| crystal | space group | case | theory | remark | result |
|---|---|---|---|---|---|
| B₄P₂AsSb | #160 | - | r²SCAN | - | formation energy from the elements -0.1 eV atom⁻¹ |
| Zr₅InPb₃ intermetallic | #193 | Na_Zr (7-fold site), substituted fraction x = 1/20 | r²SCAN+SOC | - | average DOS within approximately ±0.4 eV of the Fermi level 0.673 states/eV per atom |
| Cr2AlC | R-3m | (11-20) surface, 5.6 Å film | HSE | doubtful: it includes the strain energy of another functional's geometry | surface energy σ 1.6 J/m2 |
| Sr₂SiS₄ | #40 | V_S× (3-fold site), 28-atom supercell, referenced to the pure elements | WC | doubtful: it includes the strain energy of another functional's geometry | formation energy E_f 3.0 eV |
| CuBiO₃ (copper bismuth oxide) | #14 | (001)-oriented surface, 4.2 Å thick film | GGA-PBEsol | - | electron affinity 5.1 eV |
| SrCo2Sb2 | I4/mmm | (100) surface, 8.6 Å film | HSE | - | net magnetic moment μ 0.6 μB per atom |
| FeSeS | #198 | (001)-oriented surface, 13.8 Å thick film | HSE12 | - | IP 6.3 eV |
| CaSi₂ (calcium silicide) | #141 | Cd_Ca, substituted fraction x = 1/18 | optB86b-vdW | - | average DOS within approximately ±0.4 eV of the Fermi level 0.306 states/eV per atom |
| BaCu₂S₂ (barium copper sulfide) | #62 | (001)-oriented surface, 5.1 Å thick film | HSE | - | surface energy σ 0.5 J/m2 |
| Ag₄SbAs₃Se₄ | #6 | - | GGA-PBEsol | - | optical reflectivity at a wavelength of 589 nm 38.69 %; n(589 nm) 3.514; extinction coefficient κ (λ = 589 nm) 1.596; n(193 nm) 1.925; extinction coefficient κ (λ = 193 nm) 1.879 |
| Ti2C | - | (100) film, about 10 Å thick, with Cr for the outermost Ti | r²SCAN | - | average DOS within approximately ±0.2 eV of the Fermi level 0.599 states/eV per atom; spin polarization near E_F 27.03 %; largest local magnetic moment (spin contribution) 3.037 μB |
| Ti₅Rh₃ intermetallic | #229 | V_Rh×, Rh-rich environment, 32 atoms per supercell | OFR2 | doubtful: it includes the strain energy of another functional's geometry | formation energy E_f 2.8 eV |
| Nb₂TiVS₆O₂ | #12 | - | r²SCAN | doubtful: the cell and its end members may not have kept one structure | ΔE_mix vs. Cmmm Nb₂TiVO₈ and Cmmm Nb₂TiVS₈ 61.5 meV atom⁻¹ |
| NiGaF₆ (nickel gallium fluoride) | #148 | (101̄0)-oriented surface, 4.2 Å thick film | r²SCAN | - | electron affinity 8.6 eV |
| PdRh₄Pt₃Ag₄ intermetallic | #8 | - | r²SCAN | - | average DOS within approximately ±0.4 eV of the Fermi level 1.196 states/eV per atom; ΔE_mix vs. P2/m RhPtAg and P2/m PdRhAg -3.439 meV atom⁻¹ |
| L21 TaNi₂Ga | - | (110)-oriented surface, 8.4 Å thick film | r²SCAN+rVV10 | - | E_vac − E_F 4.6 eV |
| Ca₄PtBiO (calcium platinum bismuth oxide) | #107 | - | HSE | - | average DOS within approximately ±0.4 eV of the Fermi level 0.274 states/eV per atom |
| PtNiCu₂Al₆ intermetallic | #8 | Ir_Pt, substituted fraction x = 1/4 | HSE | - | average DOS within approximately ±0.4 eV of the Fermi level 0.182 states/eV per atom |
| AgSO₄ | #82 | (100)-oriented surface, 8.8 Å thick film | MS-PBEl | - | average DOS within approximately ±0.2 eV of the Fermi level 0.611 states/eV per atom |
| CoCrAs₂ (cobalt chromium arsenide) | #31 | - | HSE | - | average DOS within approximately ±0.2 eV of the Fermi level 0.288 states/eV per atom; spin polarization near E_F 44.22 %; largest local magnetic moment (spin contribution) 2.792 μB |
| Mg₂Rh₅B₄ (magnesium rhodium boride) | #69 | - | mBEEF | - | average DOS within approximately ±0.4 eV of the Fermi level 0.291 states/eV per atom |
| ordered WSe₀.₅Te₁.₅ | #8 | 2D sheet, 4L | optB88-vdW | doubtful | electron affinity 3.8 eV |
| KBiO₂ (potassium bismuth oxide) | #15 | Si_Bi, substituted fraction x = 1/8 | r²SCAN+rVV10 | - | net μ_spin per cell 1 μB; largest local magnetic moment (spin contribution) 0.047 μB |
| Ni5Ga2Si | I4/mmm | - | GGA-PBEsol | - | elastic tensor component C33 248.5 GPa; elastic tensor component C44 107.0 GPa; polycrystalline Poisson's ratio ν (Hill average) 0.336; longitudinal wave speed c_L in a polycrystal 5.921 km s⁻¹; speed of sound (shear waves, polycrystal) 2.944 km s⁻¹; Debye temperature (elastic) 440.4 K |